DFT (r2SCAN) gives NaSb2F7·H2O (space group P2_1/c, no. 14) an energy above hull (E_hull) of 0.0 meV/atom, an energy of cohesion of 3.78 eV/atom, a D_calc of 4.09 g/cm^3 and a SOC-corrected formation energy of -2.251 eV/atom.

DFT (r2SCAN) gives BaAgCd2 (space group Cmcm) a Fermi-level DOS projected onto Ba 5d orbitals (per eV per Ba atom) of 0.73, a Fermi-level DOS projected onto Ag 4d orbitals (per eV per Ag atom) of 0.026 and a Fermi-level DOS projected onto Cd 4d orbitals (per eV per Cd atom) of 0.004.

r2SCAN + spin-orbit coupling predicts that BaInF5 (space group Immm, no. 71) has a VB spin splitting of 0.00 meV, a k-linear spin-splitting coefficient of the valence band of 0.00 eV Å, an energy separation of the spin-split conduction bands of 0.00 meV and a spin-splitting parameter α of the conduction band of 0.00 eV Å.

r2SCAN+U predicts that CaMg6NiO8 (space group P4/mmm, no. 123) has an ab-plane hole mass of 3.9 m0 and a mh* (∥ c) of 22 m0.